{"formula": "MoSe2", "case": "sheet, 180°-twisted bilayer, Se-on-Se stacking", "xc": "PBE", "electron affinity χ [eV]": 3.89}
{"formula": "BiSbSe2Te", "case": "sheet, parallel bilayer, Se-on-Sb stacking", "xc": "PBEsol+D3", "electron affinity χ [eV]": 4.76}
{"formula": "MoS2", "case": "sheet, parallel bilayer, S-on-Mo stacking", "xc": "PBE+D3(BJ)", "remark": "doubtful", "electron affinity χ [eV]": 4.24}
{"formula": "MoTe2", "case": "sheet, 180°-twisted bilayer, Te-on-Te stacking", "xc": "LDA", "electron affinity χ [eV]": 4.03}
{"formula": "InGaTe2", "case": "sheet", "xc": "HSEsol", "remark": "doubtful", "electron affinity χ [eV]": 3.86}
{"formula": "In2SeS", "case": "sheet, two layers, turned 180°, Se over In", "xc": "LDA", "remark": "doubtful", "electron affinity χ [eV]": 5.24}
{"formula": "Bi2S3", "case": "sheet, 180°-twisted bilayer, S-on-S stacking", "xc": "PBE+D3", "electron affinity χ [eV]": 5.45}
{"formula": "HfSSe", "case": "sheet, two layers, turned 180°, S over S", "xc": "PBEsol", "remark": "doubtful", "electron affinity χ [eV]": 5.19}